1. A-type lanthanum(III) oxide, phosphorus interstitial defect: HSE06 (remark: this charge state isn't settled) d_min(P–O), q = +5 1.53 Å, d_min(P–O), q = +3 1.60 Å, d_min(P–O), q = -1 1.68 Å
2. ferroelectric lithium metatantalate in R3c, no. 161, phosphorus interstitial defect: r²SCAN d_min(P–O), q = +5 1.73 Å, d_min(P–O), q = +3 1.66 Å, d_min(P–O), q = -1 1.79 Å, d_min(P–Li), q = -3 2.27 Å
3. zirconium oxide in Pca21, no. 29, phosphorus incorporated on the oxygen sublattice, on the 4a site with 3 Zr + 1 O neighbours at a mean 2.23 Å: HSE06 d_min(P–O), q = +5 1.58 Å, P off-site displacement, q = +5 1.20 Å, d_min(P–O), q = +3 1.64 Å, P off-site displacement, q = +3 1.16 Å, d_min(P–O), q = +1 1.72 Å, P off-site displacement, q = +1 0.78 Å
4. hafnon (hafnium orthosilicate), phosphorus incorporated on the hafnium sublattice: DD-RSH-CAM d_min(P–O), q = -3 1.77 Å, P off-site displacement, q = -3 0.61 Å